{"formula": "BiIn₂Ag₉", "sg": "P4/mmm, #123", "case": "neutral C in an interstitial position, vs. pure elements, 24 atoms/cell", "xc": "r2SCAN+D4", "ΔEf [eV]": 3.8}
{"formula": "MoSSe", "sg": "R3m, #160", "case": "sheet, number of layers: 1", "xc": "rVV10", "remark": "doubtful", "ionization potential (IP) [eV]": 6.2}
{"formula": "Ag₄Ti₃", "sg": "I4/mmm, #139", "case": "neutral vacant Ag site (next to 8 Ag and 6 Ti), Ag-rich limit, 35-atom supercell", "xc": "r2SCAN", "ΔEf [eV]": 1.2}
{"formula": "IrMoTaTi(110) surface", "sg": "F4̄3m, #216", "case": "thickness t = 8.9 Å", "xc": "BEEF-vdW", "work function Φ [eV]": 4.8}
{"formula": "RhMnSrGe₂(100) surface", "sg": "I4̄m2, #119", "case": "thickness t = 4.1 Å", "xc": "SevenNet-l3i5 (machine-learned potential)", "surface formation energy [J m-2]": 1.0}
{"formula": "TcCs₂Br₄I₂", "sg": "I4/mmm, #139", "xc": "HSE06", "remark": "doubtful: the run may have ended in a false, metastable or unconverged electronic or spin state", "D(E) averaged from about 0.4 eV below to about 0.4 eV above EF [states/eV per atom]": 0.546}
{"formula": "PbGe2Br6", "sg": "C2/m", "case": "sheet, 2 layers", "xc": "r2SCAN+rVV10", "electron effective mass m* [m0]": 0.31}
{"formula": "TiO2-II", "sg": "Pbcn", "case": "Gd substituting for Ti, 1 in 8", "xc": "PBEsol", "lattice parameter a [Å]": 4.639, "length of lattice vector b [Å]": 5.551, "c [Å]": 4.976, "doped-site bond distance d_avg, averaged over the 6 nearest neighbours [Å]": 2.226, "relative variation of the volume per atom [%]": 5.300}